DFT results

Q: What does optB88-vdW give for In4TeSeS2 [P3m1, No. 156]?
A: The formation enthalpy is -0.54 eV atom⁻¹.

Q: What does SevenNet-0 (machine-learned potential) give for Hf2SnGeO8 [P2/m, No. 10]?
A: The formation enthalpy is -2.59 eV atom⁻¹.

Q: What does PBE give for SiSn [F-43m]?
A: The formation enthalpy is 0.15 eV atom⁻¹.

Q: What does PBE give for Pb2PH [P3m1]?
A: The formation enthalpy is 0.24 eV atom⁻¹.

Q: What does r2SCAN give for Ge3Si [P-4m2]?
A: The formation enthalpy is 0.01 eV atom⁻¹.

Task: estimate the PBE result for SnSi2 [Imm2].
Answer: formation enthalpy 0.15 eV atom⁻¹

Task: estimate the PBE result for Ga6AlP2As5 [Cm, No. 8].
Answer: formation enthalpy -0.38 eV atom⁻¹

Task: estimate the RPBE result for Ba4Nb2O9 [P-3m1, No. 164] (remark: doubtful: it includes the strain energy of another functional's geometry).
Answer: formation enthalpy -2.66 eV atom⁻¹

Q: What does vdW-DF2 give for NbHf3Se2Te6 [P3m1, No. 156] (remark: doubtful: it includes the strain energy of another functional's geometry)?
A: The formation enthalpy is -0.59 eV atom⁻¹.

Task: estimate the MS2 result for As2SiWO8 [Pm, No. 6] (remark: doubtful: it includes the strain energy of another functional's geometry).
Answer: formation enthalpy -1.64 eV atom⁻¹

Q: What does PBE give for Sr2TiFeO6 [P4/mmm] (remark: doubtful: it includes the strain energy of another functional's geometry)?
A: The formation enthalpy is -2.55 eV atom⁻¹.

Task: estimate the PBE result for K4P3 [Cmcm].
Answer: formation enthalpy -0.40 eV atom⁻¹

Q: What does optB88-vdW give for SbAlN2 [Cm, No. 8] (remark: doubtful: it includes the strain energy of another functional's geometry)?
A: The formation enthalpy is -0.51 eV atom⁻¹.

Task: estimate the PBEsol result for IrCuAl3 [P3m1, No. 156].
Answer: formation enthalpy -0.58 eV atom⁻¹

Task: estimate the WC result for TiCoNi2Si4 [Pm, No. 6].
Answer: formation enthalpy -0.45 eV atom⁻¹

Q: What does SevenNet-0 (machine-learned potential) give for Ni2PBr [P-6m2, No. 187]?
A: The formation enthalpy is -0.24 eV atom⁻¹.

Task: estimate the r2SCAN+SOC result for Y3ScRh4 [Im-3m] (remark: doubtful: it includes the strain energy of another functional's geometry).
Answer: formation enthalpy -0.91 eV atom⁻¹

Task: estimate the SevenNet-l3i5 (machine-learned potential) result for MgHgTe10 [C2/m].
Answer: formation enthalpy -0.11 eV atom⁻¹

Task: estimate the PBE result for Cs2PbGeI6 [P4/mmm].
Answer: formation enthalpy -1.04 eV atom⁻¹

Q: What does PBE give for Ca3Pd2Ni2Bi8 [Pbam]?
A: The formation enthalpy is -0.42 eV atom⁻¹.

Q: What does PET-OMat-S (machine-learned potential) give for TaTiAl10 [P312, No. 149]?
A: The formation enthalpy is -0.18 eV atom⁻¹.

Q: What does RPBE give for Ga4Sn3Si [I-42m] (remark: doubtful: it includes the strain energy of another functional's geometry)?
A: The formation enthalpy is 0.17 eV atom⁻¹.

Task: estimate the PBE result for CdSiN2 [P-6m2, No. 187].
Answer: formation enthalpy 0.72 eV atom⁻¹

Q: What does revPBE+D3(BJ) give for MgCdZn2Se4 [P3m1, No. 156] (remark: doubtful: it includes the strain energy of another functional's geometry)?
A: The formation enthalpy is -0.71 eV atom⁻¹.

Task: estimate the PET-OMat-S+D3(BJ) (machine-learned potential) result for Ga4TeSeS2 [P3m1].
Answer: formation enthalpy -0.53 eV atom⁻¹

Task: estimate the PBE+D3(BJ) result for Al4TeSeS2 [P3m1, No. 156].
Answer: formation enthalpy -0.64 eV atom⁻¹

Q: What does PET-MAD-S 1.6 (machine-learned potential) give for CdSi4 [Fmmm]?
A: The formation enthalpy is 0.39 eV atom⁻¹.

Task: estimate the PBE+D3(BJ) result for HfPtS4 [C2/m].
Answer: formation enthalpy -0.98 eV atom⁻¹

Q: What does MACE-MPA-0 (machine-learned potential) give for an ultrathin sheet of Ge2P2Te?
A: The formation enthalpy is 0.08 eV atom⁻¹.

Task: estimate the r2SCAN result for GaAl3As3P [R3m, No. 160].
Answer: formation enthalpy -0.61 eV atom⁻¹

Task: estimate the PBE+U result for Cs5Ni2FeO6 [I-42d, No. 122].
Answer: formation enthalpy -1.35 eV atom⁻¹

Task: estimate the PBE result for HfGeSiN4 [Pm, No. 6] (remark: doubtful: it includes the strain energy of another functional's geometry).
Answer: formation enthalpy -0.63 eV atom⁻¹